rutile MgF₂ (space group P4₂/mnm), Mg-site Cu by DD-RSH-CAM (remark: this charge state isn't settled) => closest copper–fluorine distance, charge state +1 1.86 Å, displacement of Cu from the lattice site in charge state +1 0.00 Å, closest copper–fluorine distance, charge state 0 1.93 Å, displacement of Cu from the lattice site in charge state 0 0.00 Å, closest copper–fluorine distance, charge state -1 2.14 Å, displacement of Cu from the lattice site in charge state -1 0.01 Å